Simulation summary

one Co atom coadsorbed with 0.25 monolayer of I on Cu(100); r2SCAN+rVV10 (remark: the added element's arrangement is assumed); shortest distance to an Cu atom at the transition state of the lowest-barrier hop: 2.37 Å; elevation above the unadsorbed surface's outermost atom at the activated state of the easiest hop: -0.16 Å; net Bader charge at the saddle point of the lowest-energy hopping path: 0.42 e; abs(ms) of the adatom from Hirshfeld partitioning, saddle point of the lowest-barrier hop: 2.00 Bohr magnetons